1. Ti3GaB [No. 221]: PBEsol maximum phonon frequency at Γ (simulation cell) 734.1 cm-1
2. HfNbC2 [R3m]: MS2 average DOS within approximately ±0.2 eV of the Fermi level 0.510 states/eV per atom, Fermi velocity averaged over the Fermi surface 3.059 10⁵ m/s
3. zincblende CdS, ε_[111] = +2.4%, uniaxial: LDA lowest zone-centre optic mode frequency (negative when imaginary) 241.2 cm-1
4. Sn7Se5Te2 [No. 166], with the lattice vectors of Pb7Se5Te2: PBEsol (remark: without LO-TO splitting) highest Γ-point phonon frequency 137 cm-1
5. K2SnHfSe4 [P2/m]: r2SCAN (remark: doubtful: the gap is so narrow that the bands may be inverted) conduction-band effective mass 0.57 m₀
6. LaLuCu2O2Te2 [No. 99], with the lattice vectors of LaLuCu2O2Se2: HSE06 theoretical Eg (direct) 2.100 eV
7. In2Ga2AlAs5 [No. 119]: r2SCAN K0 67 GPa
8. Mg5S3SeTe [No. 44], shear strain of +2.25% between the [100] and [010] directions: r2SCAN average nearest-neighbour interatomic distance 2.513 Å, shortest Te–X distance (X in the first shell) 2.736 Å, maximum first-shell bond length around tellurium 2.736 Å
9. Y6C2NO3 [No. 12], at 4 GPa: r2SCAN lowest zone-centre optic mode frequency (negative when imaginary) 146.4 cm-1
10. Y4Ga3Si [No. 8]: PBEsol (remark: doubtful: it relaxed to a cell whose proportions differ from the given one's by over 8%) E_f -0.77 eV/atom
11. Ba3CdN2O [No. 123]: HSE06 K0 60 GPa
12. BaSrAsBr [R3m]: vdW-DF2 (remark: without LO-TO splitting) highest Γ-point phonon frequency 152 cm-1
13. GaAl2P2As [No. 156], at 1 GPa: r2SCAN (remark: without LO-TO splitting) highest Γ-point phonon frequency 447 cm-1
14. SnGe8Pb3 [No. 25], at 1.5 GPa: r2SCAN average DOS within approximately ±0.4 eV of the Fermi level 0.139 states/eV per atom
15. hcp Co [P63/mmc]: mBEEF (remark: doubtful) Fermi velocity averaged over the Fermi surface 3.659 10⁵ m/s
16. D019 YMg3 [P63/mmc]: rVV10 average DOS within approximately ±0.2 eV of the Fermi level 0.835 states/eV per atom
17. CsO4Br [F-43m]: LDA isotropic Poisson ratio (VRH) 0.302, speed of sound (longitudinal, polycrystalline) 3.273 km s⁻¹, S-wave velocity of the polycrystalline material 1.744 km s⁻¹, Debye temperature derived from elastic moduli 216.5 K
18. CdZnAl4O8 [No. 160]: PBEsol directionally averaged long-wavelength refractive index 1.927, ne − no 0.045
19. Mo2RhS2Se4 [No. 156]: r2SCAN average DOS within approximately ±0.2 eV of the Fermi level 0.263 states/eV per atom
20. InScO3 [Imma]: mBJ hole effective mass (harmonic mean over directions) 1.545 m₀
21. Sr4Al6O12Te sodalite: MACE-MPA-0 (machine-learned potential) (remark: without LO-TO splitting) highest Γ-point phonon frequency 908 cm-1
22. W2V2Si3Ge [No. 6], with the lattice vectors of W2Ti2Si3Ge: WC average DOS within approximately ±0.2 eV of the Fermi level 0.729 states/eV per atom
23. KRbAl2S4 [No. 6]: HSE06+BSE index of refraction n at a wavelength of 589 nm accounting for electron-hole attraction 2.003
24. RhPtAl2 [P4/mmm]: optPBE-vdW lowest zone-centre optic mode frequency (negative when imaginary) 65.29 cm-1
25. SrCu2Te2 [No. 139], ε_[100] = -2.4%, uniaxial: HSE12s+SOC mean atomic volume 24.6 Å^3/atom
26. Cd2TiO4 [No. 12]: r2SCAN conduction-band effective mass 0.40 m₀
27. CuPt [No. 123]: r2SCAN (remark: without LO-TO splitting) highest Γ-point phonon frequency 232 cm-1
28. AuCuGa2Se4 [I-4]: r2SCAN+D3(BJ) mean atomic volume 22.8 Å^3/atom
29. Sc2MnNbO7 [No. 8]: PBEsol lowest zone-centre optic mode frequency (negative when imaginary) 88.76 cm-1
30. PtAg5 [No. 65]: r2SCAN+SOC average DOS within approximately ±0.2 eV of the Fermi level 0.257 states/eV per atom
31. Ga2Al5InN8 [Pm]: HSE06 theoretical E_gap 3.92 eV
32. ZnSiO3 [No. 161]: HSE06 theoretical E_gap 5.79 eV